First-principles data

Within r2SCAN on r2SCAN+rVV10 geometries, an unsupported (110) nanosheet comprising 8 cationic layers of orthorhombic Pca21-Hf0.5Zr0.5O2 (c as the polar axis, Hf layers alternating with Zr layers, each surface carrying 1 adsorbed H2O per 37 Å²) (remark: the same calculation in r2SCAN+rVV10 missed its lab check) is found to have a surface energy (mean of both faces, relative to the crystal and free H2O at 0 K) of 0.79 J/m2 and an energy change from the bare film (per H2O taken up, negative if favorable) of -2.139 eV.
a slab model of the monoclinic ZrO2 (-101) surface (P21/c, free-standing, 8 cation layers) (3 NH3 adsorbed on each surface per 35 Å² cell) was studied in r2SCAN on r2SCAN+rVV10 geometries (remark: not checked against measurements), where its surface energy (mean of both faces, relative to the crystal and free NH3 at 0 K) equals 0.29 J/m2, its energy relative to the bulk monoclinic (P21/c) phase and free NH3 at 0 K equals 81.5 meV per cation and its energy change from the bare film (per NH3 taken up, negative if favorable) equals -0.861 eV.
a free-standing (111) film of 4 cation layers cut from polar orthorhombic (Pca21) HfO2 (polar axis c, with 4 H2O taken up on each face and 1 × (H⁺ taken off on the positive face and H⁺ added on the negative face) per 45 Å² cell) was studied in r2SCAN on r2SCAN+rVV10 geometries (remark: not checked against measurements), where its surface energy (mean of both faces, relative to the crystal and free H2O at 0 K) equals -0.33 J/m2, its energy relative to the bulk monoclinic (P21/c) phase and free H2O at 0 K equals -53.7 meV per cation, its energy of the crystal that it was cut from relative to the bulk monoclinic (P21/c) phase equals 61.7 meV per cation and its energy change from the bare film (per cell, taking up H2O, negative if favorable) equals -10.062 eV.